Calculated properties

## Cu2NiSe4 in P-1
r2SCAN+SOC results
magnetic anisotropy constant: 0.11 MJ/m³
magnetic anisotropy energy: 0.090 meV per magnetic atom
spin magnetisation: 0.06 T

## MgBa2F6 in P-3m1
r2SCAN results
nearest neighbours (Mg–F): 1.98 Å
nearest neighbours (Ba–F): 2.76 Å